Formula, Case, Method, Remark, Newly formed Y–O bond distance in the final state [Å]
"bixbyite-type Y2O3(111), hydroxylated, with a bridging OH density of 3.1 nm⁻²", "reaction OH* + MeOH → OMe* + H2O (surface group's replacement), 1.94 nm² supercell", r2SCAN+rVV10, the product isn't quite the equation's, 2.42